Calculated properties

| compound | system | method | remark | TS energy relative to separated reactants [eV] |
|---|---|---|---|---|
| amorphous SiO2 with 4.1 OH per nm² | reaction O-H* + MoCp2H2 → O-MoH(C5H5)2* + H2 (MoCp2H2 = bis(cyclopentadienyl)dihydridomolybdenum), 1.45 nm² cell | ωB97M-V//r2SCAN+rVV10 | r2SCAN+rVV10 missed its lab check on barriers; a higher saddle may lie on the way; one patch of a glass that a learned potential made; the reference surface relaxed to a lower form; the slab has a lower form; the surface rearranged as it relaxed | 0.20 |